crystal & case & theory & remark & result \\
\hline
ZrO$_{2}$($\bar{1}$11) (monoclinic, clean surface) & Cl atom (bonded to Al, and to Zr of the surface) of intact adsorbed AlMe2Cl, adsorbed at an areal density of 0.75/nm² & r2SCAN+rVV10 & - & bonded Cl–Al distance 2.30 Å; interatomic distance of the Cl-Zr bond (adsorbate to substrate) 2.72 Å; height along the surface normal, measured from the adsorbate-free slab's topmost heavy atom 1.4 Å \\
a-HfO$_{2}$ (6.7 OH/nm²) & Cl atom (in AlCl2; bonded to Al) of the adsorbed product of the step O-H* + AlCl3 → O-AlCl2* + HCl, adsorbed at an areal density of 0.84/nm² & r2SCAN+rVV10 & one small patch, and a learned potential made the glass; the product may have lower forms & bonded Cl–Al distance 2.12 Å; height along the surface normal, measured from the adsorbate-free slab's topmost heavy atom 1.9 Å \\
bare W(110) & Cl atom (bonded to Al) of intact adsorbed AlCl3, coverage 0.88 per nm² & r2SCAN+rVV10 & at best metastable, as a reacted form is lower & bonded Cl–Al distance 2.10 Å; height along the surface normal, measured from the adsorbate-free slab's topmost heavy atom 4.0 Å \\
Ru(0001), with a quarter layer of O in hcp hollows (2×2) & Cl atom (bonded to Al, and to Ru of the surface; one of 2 alike) of intact adsorbed AlMeCl2, coverage 0.99 per nm² & r2SCAN+rVV10 & - & bonded Cl–Al distance 2.27 Å; interatomic distance of the Cl-Ru bond (adsorbate to substrate) 2.65 Å; height along the surface normal, measured from the adsorbate-free slab's topmost heavy atom 1.4 Å \\
amorphous SiO2 with 4.1 F per nm² & Cl atom (bonded to Al) of intact adsorbed AlMe2Cl, coverage 0.69 per nm² & r2SCAN+rVV10 & one small patch, and a learned potential made the glass; the surface is metastable, as it has a lower form; at best metastable, as a reacted form is lower & bonded Cl–Al distance 2.15 Å; height along the surface normal, measured from the adsorbate-free slab's topmost heavy atom -0.4 Å \\
bare anatase TiO2(101) & Cl atom (bonded to Al, and to Ti of the surface) of intact adsorbed AlMe2Cl, coverage 0.86 per nm² & r2SCAN+rVV10 & - & bonded Cl–Al distance 2.28 Å; interatomic distance of the Cl-Ti bond (adsorbate to substrate) 2.57 Å; height along the surface normal, measured from the adsorbate-free slab's topmost heavy atom 1.6 Å \\